DFT results

Crystal & Symmetry & Case & Theory & Remark & Calculated E$_{g}$^dir [eV] & expt. \\
\hline
Na$_{2}$Al$_{2}$S$_{3}$Se & C2 & - & M06-SX & - & 4.672 & - \\
Hf$_{2}$ZrSSe$_{5}$ & P3m1 & at the lattice parameters of Hf$_{2}$TiSSe$_{5}$ & HSE06+D3(BJ) & - & 1.718 & - \\
SnSi$_{3}$ & Pmmn & uniaxial strain ∥ [010]: -1.5% & CAM-B3LYP & - & 3.687 & - \\
γ-P$_{3}$N$_{5}$ & - & uniaxial strain ∥ [100]: -1% & HSE06 & - & 4.907 & - \\
In$_{2}$Al$_{2}$P$_{3}$As & R3m & uniaxial strain ∥ [0001]: -1% & DD-RSH-CAM & - & 1.856 & - \\
In5P4Sb & I-4m2 & - & evGW0@r²SCAN & - & 0.767 & - \\
PtS$_{2}$ & P6$_{3}$mc & +1.6% (0001) biaxial strain & r²SCAN+rVV10 & - & 1.190 & - \\
BaHBrCl & Pm & ε$_{biax}$ = +1% in the (001) plane, all other strains zero & HSE06 & - & 6.266 & - \\
Ga$_{2}$Al$_{3}$As$_{3}$Sb$_{2}$ & Imm2 & - & r²SCAN & - & 1.105 & - \\
Ga$_{4}$AlP$_{2}$Sb$_{3}$ & R3m & at the lattice parameters of Ga$_{4}$AlP$_{2}$As$_{3}$ & r²SCAN & doubtful: the gap is so narrow that the bands may be crossed or inverted & 0.121 & - \\
RbAlSi & P6$_{3}$/mmc & - & HSE06 & - & 1.074 & - \\
CsKSb$_{2}$SSe$_{3}$ & P1 & - & CAM-B3LYP & - & 4.860 & - \\
CaTi$_{2}$O$_{5}$ & C2 & - & PBEsol & - & 2.793 & - \\
CdInAsS & R3m & - & HSE06 & - & 0.657 & - \\
LiTlBr2 & Cmcm & - & WC & - & 3.342 & - \\
CdHgZn$_{2}$S$_{4}$ & Cm & uniaxial strain ∥ [010]: +1.5%, transverse dimensions constant & evGW0@r²SCAN & - & 2.176 & - \\
ZnCd$_{4}$S$_{4}$Te & I$\bar{4}$ & - & vdW-DF-cx & - & 0.903 & - \\
Mg$_{2}$SSe & P$\bar{4}$m2 & - & rSCAN & - & 1.437 & - \\
MgSe & F$\bar{4}$3m & at the lattice parameters of MgPo & SOGGA11 & - & 2.095 & unstrained MgSe (zinc blende, F-43m): band gap = 4.05 eV (300 K) \\
KBiZr$_{2}$O$_{6}$ & P4mm & at the lattice parameters of KBiTi$_{2}$O$_{6}$ & r²SCAN & - & 4.165 & - \\
Cs$_{4}$Na$_{2}$Li$_{2}$TeSe$_{3}$ & Fmm2 & at 3 gigapascals & HSE06 & - & 3.279 & - \\
Ca$_{4}$Mg$_{2}$SbAsBi$_{2}$ & Cm & - & HSE06 & - & 1.311 & - \\
hexagonal BaBr2 & P-62m & -3% uniaxial strain along [1-100] & TM & - & 3.863 & - \\
B$_{3}$N$_{2}$P & Imm2 & -1% (100) biaxial strain & HSE12s & - & 1.695 & - \\